DFT results

Sc2PtGa (P4/mmm), on the lattice of Sc2CoGa / DFT (PBEsol) (remark: doubtful: differences from other cells or methods may come from unequal k-meshes, smearings or other settings) / bulk modulus 147 GPa